Calculations on Re substituting for Ga in InGaZnO4 in R3m (1 in 4) with HLE16 yield a net spin moment of the cell of 4 μB. With DFT-PBEsol, we obtain for the point defect S_Se (site 1 of 2) in a sheet of Sb2Se3 (on 1 of 18 sublattice sites) (remark: doubtful: the result may have an error that comes from the set-up or the analysis) an ionization potential of 5.0 eV. Calculations on the (010) facet of BaCF in C2/m (10.8 Å thick layer) with r²SCAN+rVV10 yield an ionization potential of 4.1 eV. Calculations on the (100) facet of Sc2CuGa2 in P4/mbm (9.7 Å thick layer) with HSE12s yield a density of states within about 0.2 eV of the Fermi level of 0.558 states/eV per atom. With DFT-PBEsol, we obtain for Cs2MgH4 in I4/mmm a calculated widest gap near the Fermi level of 2.860 eV and a calculated gap between filled and empty levels of 2.860 eV. With DFT-r2SCAN, we obtain for the point defect Sn_Al in Cu2TlAlSe4 in I-4 (on 1 of 4 sublattice sites) a substitution energy of 1.9 eV. With DFT (LDA), we obtain for CuAl2Ru2 in P4/m a calculated band gap of 0.0 eV. Calculations on KV2Br5Cl in Cm with SevenNet-0 (machine-learned potential) yield a shear modulus (Hill average) of 5.34 GPa, a Young's modulus (Hill average) of 14.31 GPa, a highest zone-centre vibration of the computed cell of 245.0 cm⁻¹, an energy of mixing from KV2Cl6 and KV2Br6 in the P-31m structure of 0.485 meV/atom, a Poisson's ratio (Hill average) of 0.341 and a longitudinal speed of sound in a polycrystal of 2.569 km/s.